First-principles data

[MS-B86bl] AgAl (space group Fmm2): N(E) within ~0.4 eV of E_F = 0.348 states/eV per atom
[DFT-r2SCAN] HgMgTe2 (space group I-42d), (110) surface plane, 11.4-Å-thick slab: CBM depth below vacuum = 3.86 eV
[rVV10] ZrV2Te6 (space group C2/m), sheet, 2 layers: cleavage energy = 0.45 J m-2
[PBEsol+SOC] FeMoO4Cl (space group P4/nmm), sheet, 1 layer (remark: not the ground state): net magnetic moment μ = 0.71 μB per atom
[DFT-r2SCAN] Ag2AlY4Zn (space group R-3m), (10-10) surface plane, 4.4-Å-thick slab: mean nearest-neighbour distance = 2.922 Å, geometric slab thickness excluding atomic radii = 3.091 Å, minimum atomic pair distance r_min = 2.860 Å
[DFT-PBEsol] HfInRh4Ti2 (space group C2/m): volume = 15.5 A^3/atom
[DFT-r2SCAN] Sc4Ru2NiGa (space group R-3m), Ti substituting for Sc (next to 3 Ga, 1 Ni, 4 Ru and 6 Sc), 1 in 16: substitution energy E_sub = 0.08 eV
[DFT-r2SCAN] AgIn5Y3 (space group P31m), neutral indium-on-yttrium antisite defect (In_Y), supercell of 27 atoms: N(E) within ~0.4 eV of E_F = 0.429 states/eV per atom
[MS0] Si5Sn3 (space group P-4m2), neutral silicon-site vacancy (V_Si) (next to 4 Si), supercell size: 32 atoms, chemical potential limit: Sn-rich (remark: doubtful: it includes the strain energy of another functional's geometry): E_form = 4.29 eV
[DFT-HSE06] F8SrY2 (space group C2), (001) surface plane, 5.1-Å-thick slab: computed bandgap = 8.55 eV
[DFT-r2SCAN] C3N6Sc2 (space group R-3c), boron incorporated on the carbon sublattice (B_C), 1 out of 12: substitution energy E_sub = 0.88 eV
[DFT-PBEsol] GdP5 (space group P21/m), Ca substituting for Gd, 1 in 6 (remark: doubtful): net μ_spin per cell = 34.68 μ_B, maximum local spin moment = 6.955 μ_B